Within DFT (r2SCAN), a Ga atom (bonded to 4 O; 2.36 Å from the defect) at an O vacancy holding two H (charge 0; as two H on metals; the missing O was bonded to 1 In and 2 Ga; nearest metals Ga at 1.6 Å, Ga at 2.1 Å, In at 2.4 Å, Ga at 3.2 Å and Ga at 3.6 Å) in amorphous indium-gallium oxide (1:5 In:Ga) (remark: such values missed their lab check; a learned potential made the glass) is found to have a NQCC C_Q for Ga-71 of -17.5 MHz and an electric-field-gradient (EFG) asymmetry η of 0.46.
A Ga atom (bonded to 4 O; 2.33 Å from the defect) at interstitial H (charge -1; as H on metal; nearest metals Ga at 1.6 Å, Ga at 2.3 Å, Ga at 2.8 Å, Ga at 2.9 Å and Zn at 3.0 Å) in amorphous Ga-Zn oxide (Ga:Zn = 5:1) was studied in LAK on r2SCAN geometries (remark: such values missed their lab check; a learned potential made the glass; usually not the lowest form at this charge; the sign means little, as η is near 1), where its NQCC C_Q for Ga-71 equals -11.0 MHz.
A Ga atom (bonded to 4 O; 3.78 Å from the defect) at an O vacancy (charge +2; the missing O was bonded to 2 Ga; nearest metals Ga at 2.5 Å, Ga at 2.9 Å, Ga at 3.2 Å, Ga at 3.4 Å and Ga at 3.6 Å) in amorphous Ga2O3 was studied in DFT (r2SCAN) (remark: such values missed their lab check; a learned potential made the glass; includes a lasting rearrangement of the glass), where its NQCC C_Q for Ga-71 equals -17.5 MHz and its electric-field-gradient (EFG) asymmetry η equals 0.35.
A Ga atom (bonded to 4 O; 3.84 Å from the defect) at an O vacancy holding one H (charge +1; as H on metal; the missing O was bonded to 1 In and 2 Ga; nearest metals Ga at 1.8 Å, Ga at 1.9 Å, In at 2.1 Å, Ga at 3.0 Å and Ga at 3.3 Å) in amorphous In-Ga oxide (In:Ga = 1:2) was studied in HSE06 on r2SCAN geometries (remark: such values missed their lab check; a learned potential made the glass), where its NQCC C_Q for Ga-71 equals -18.1 MHz.
A Ga atom (bonded to 4 O at 1.81 to 1.87 Å) in amorphous gallium-zinc oxide (1:1 Ga:Zn) (undefected host, quenched structure no. 7) was studied in HSE06 on r2SCAN geometries (remark: such values missed their lab check; a learned potential made the glass), where its NQCC C_Q for Ga-71 equals 17.4 MHz.
A Ga atom (bonded to 4 O and 1 H; to 5 O without the defect; 2.11 Å from the defect) at an O vacancy holding one H (charge +1; as H on metal; the missing O was bonded to 2 Ga and 1 Zn; nearest metals Ga at 1.7 Å, Ga at 2.2 Å, Zn at 2.7 Å, Ga at 2.9 Å and Ga at 3.5 Å) in amorphous 1:4:1 indium-gallium-zinc oxide was studied in HSE06 on r2SCAN geometries (remark: such values missed their lab check; a learned potential made the glass), where its NQCC C_Q for Ga-71 equals -35.9 MHz.